The (11-20) surface of Hf4GaAsN2 (P-6m2) (8.2 Å film) was studied in MVS, where its work function φ equals 3.46 eV.
Ni3B (Cmcm) was studied in GGA-PBEsol, where its Debye temperature derived from elastic moduli equals 471.5 K.
tetragonal hafnium molybdenum oxide HfMoO4(110) surface (I4_1/amd) (7.0 Å thick layer) was studied in r²SCAN (remark: doubtful: two programs disagree under PBEsol), where its net spin moment equals 0.33 Bohr magnetons per atom.
Within DFT-LDA, a neutral In-on-Al antisite (site 3 of 3) in In2Al3As5 (Cm) (30-atom cell, from the pure elements) (remark: doubtful: it includes the strain energy of another functional's geometry) is found to have a ΔE_f of 0.50 eV.
cubic Zr4CoNi3Bi4 intermetallic (P-43m) was studied in r²SCAN (remark: doubtful), where its energy of mixing ΔE_mix (reference states: ZrNiBi and ZrCoBi, both in space group F-43m) equals -3.862 meV/atom.
Within DFT-LDA, P substituting for S (site 2 of 4) in Mo3SnS4Se4 (P3m1) (1 in 12) (remark: doubtful: it includes the strain energy of another functional's geometry) is found to have a ΔE_sub of 1.53 eV.
A neutral Ag-site vacancy in tetragonal barium silver oxide BaAgO2 (P4/mmm) (32-atom supercell, referenced to the pure elements) was studied in r²SCAN, where its ΔE_f equals 1.05 eV.
Y at the Sr position in cubic SrCa7 intermetallic (Fm-3m) (1 out of 4) was studied in HSE (remark: doubtful: it includes the strain energy of another functional's geometry), where its ΔE_sub equals 0.36 eV.
Within HSE, Pb substituting for Sc (site 2 of 2) in Sc3AlN4 (Pmmm) (1 in 12) is found to have a theoretical largest eigenvalue gap in the neighborhood of the Fermi level of 1.587 eV and a theoretical E_LUMO − E_HOMO of 0.000 eV.
tetragonal HfPt8 intermetallic (I4/mmm) was studied in r2SCAN-L, where its electronic DOS in a window of about ±0.4 eV centered on the Fermi energy equals 0.857 states/eV per atom.
Within r2SCAN+SOC, a neutral Nb vacancy (16-fold site) in NbCo (P63/mmc) (36-atom cell, Nb-rich) (remark: doubtful: it includes the strain energy of another functional's geometry) is found to have a ΔE_f of 2.73 eV.
Within r2SCAN+SOC, Sb at the Si position (site 1 of 2) in trigonal NbMoSi2C4 (P3m1) (1 out of 8) is found to have a ΔE_sub of 2.82 eV.
Within HSE, Si at the Al position in monoclinic Zr5Cu2Al intermetallic (C2/m) (1 out of 4) is found to have an electronic DOS in a window of about ±0.4 eV centered on the Fermi energy of 0.634 states/eV per atom.
tetragonal magnesium cadmium telluride MgCdTe2 (P4/mmm) was studied in SCAN, where its 589 nm reflectivity equals 34.28 %, its RI at 589 nm equals 3.782, its extinction coefficient at 589 nm equals 0.391 and its extinction coefficient at 193 nm equals 2.284.
Within MACE-MPA-0 (machine-learned potential), neutral Fe on the Co site in monoclinic iron cobalt antimonide FeCoSb4 (P2/m) (24-atom supercell, referenced to the pure elements) is found to have a ΔE_f of 0.41 eV.
Within OFR2, a neutral W vacancy (site 1 of 4) in TaW4MoN6 (P3m1) (48-atom cell, from the pure elements) (remark: doubtful: it includes the strain energy of another functional's geometry) is found to have a ΔE_f of 1.04 eV.
Within vdW-DF-cx, tetragonal silver tin antimonide Ag4SnSb (P4/mmm) is found to have an electronic DOS in a window of about ±0.2 eV centered on the Fermi energy of 0.352 states/eV per atom.
Within r2SCAN+rVV10, Rb at the K position in orthorhombic cesium potassium antimonide CsKSb3 (Fmmm) (1 out of 6) is found to have a ΔE_sub of -0.06 eV.
Within rVV10, a neutral Te vacancy (site 2 of 2) in WMoS2SeTe (P3m1) (36-atom cell, from the pure elements) is found to have a ΔE_f of 1.26 eV.
A (11-20) slab of rhombohedral BaAgZn2 intermetallic (R-3m) (9.0 Å thick layer) was studied in rev-vdW-DF2 (remark: doubtful: it includes the strain energy of another functional's geometry), where its E_surf equals 0.72 J/m^2.
Au at the Ir position (14-fold site) in rhombohedral Zr3Ir4 intermetallic (R-3) (1 out of 16) was studied in OFR2 (remark: doubtful: it includes the strain energy of another functional's geometry), where its ΔE_sub equals 0.02 eV.
Within TPSS, the (010) surface of CsInBr3 (P-1) (15.0 Å film) is found to have a valence band maximum below the vacuum level of 5.86 eV.
Zn at the Ga position in tetragonal MgIn9Ga2 intermetallic (P4/mmm) (1 out of 4) was studied in r²SCAN, where its ΔE_sub equals 0.17 eV.
Within HISS+SOC, monoclinic strontium lanthanum copper selenide SrLaCuSe3 (P2_1/m) is found to have a theoretical minimum direct energy gap of 1.812 eV.
hexagonal calcium palladium arsenide Ca2Pd6As3(10-10) surface (P-62m) (12.6 Å thick layer) was studied in GGA-PBEsol, where its theoretical VBM–CBM gap equals 0.00 eV.
Cd at the Ag position in chalcopyrite AgGaSe2 (I-42d) (1 out of 8) was studied in r2SCAN+rVV10, where its theoretical largest eigenvalue gap in the neighborhood of the Fermi level equals 0.694 eV and its theoretical E_LUMO − E_HOMO equals 0.000 eV. Experiment gives undoped AgGaSe2 (chalcopyrite, I-42d) a band gap of 1.83 eV (300 K).
YMn2B2 (I4/mmm) was studied in mBEEF, where its theoretical VBM–CBM gap equals 0.00 eV.
A neutral La-site vacancy (14-fold site) in hexagonal La6CoZn2 intermetallic (P-62m) (27 atoms per supercell) was studied in r²SCAN, where its maximum host-atom displacement Δr_max equals 0.635 Å.
Within DFT-LDA, a neutral O-site vacancy (next to 2 Zr) in trigonal barium scandium zirconium oxide Ba3ScZr2O9 (P-3m1) (30-atom supercell, referenced to the pure elements) (remark: doubtful: it includes the strain energy of another functional's geometry) is found to have a ΔE_f of 1.32 eV.
Within HSE, monoclinic K2NaH3Cl6 (C2/m) is found to have a ΔH_f of -1.29 eV/atom.
Within r2SCAN-L, tetragonal strontium nickel phosphide SrNi2P2(100) surface (I4/mmm) (15.6 Å thick layer) (remark: doubtful: it includes the strain energy of another functional's geometry) is found to have an E_surf of 1.02 J/m^2.
Within LDA (VWN), a (100) slab of orthorhombic Ag5Sn intermetallic (Cmmm) (4.2 Å thick layer) is found to have an electronic DOS in a window of about ±0.2 eV centered on the Fermi energy of 0.370 states/eV per atom.